Q: What does HSE06 ΔSCF on r2SCAN geometries give for a Ga atom (with a share of the trapped electrons; neighbours O at 1.82, 1.85 and 1.87 Å; nearest metal In at 2.62 Å; 1.87 Å from the defect) at an O vacancy (charge 0; the missing O was bonded to 2 In and 1 Ga; nearest metals Ga at 1.9 Å, In at 1.9 Å, In at 2.4 Å, Zn at 3.3 Å and Zn at 3.4 Å) in underdense amorphous InGaZnO4 of density 4.75 g/cm³ (remark: not checked against measurements; a learned potential made the glass; the structure isn't a minimum in HSE06)?
A: The Ga 2p binding energy relative to the average for gallium in the defect-free film is -0.64 eV.